Calculated properties

Q: What does transition-state theory on optB88-vdW//r2SCAN+rVV10 give for tetrakis(dimethylamido)hafnium adsorbed on a full inhibitor layer of pentanenitrile (bound by BuCN → C5H8N* + ½ H2; 2.5 per nm²) on bare Ru(0001) surface (1.57 nm² supercell) (remark: not checked against measurements; with estimated vibrations)?
A: The Arrhenius E_des for intact molecular desorption at 250 °C is 0.89 eV, the log10[k_des,mol (s⁻¹)] at 150 °C is 8.5, the log10[k_des,mol (s⁻¹)] at 250 °C is 10.6 and the log10[k_des,mol (s⁻¹)] at 350 °C is 11.9.

Q: What does transition-state theory on ωB97M-V//r2SCAN+rVV10 give for the reaction O-H* + Si2H6 → O-SiH2(SiH3)* + H2 on amorphous HfO2 with 6.7 OH per nm² (1.19 nm² cell, gas at 10 Pa) (remark: r2SCAN+rVV10 missed its lab check on sticking probabilities; one patch of a glass that a learned potential made)?
A: The activation energy of the reaction from the adsorbed state, from the local Arrhenius slope at 250 °C is 0.92 eV, the common logarithm of the forward reaction rate coefficient (per second, from the adsorbed state) at 250 °C is 1.8, the base-10 logarithm of the reverse rate coefficient in s⁻¹ at 250 °C is 2.2 and the log10 of the reactive uptake coefficient at 250 °C is -7.9.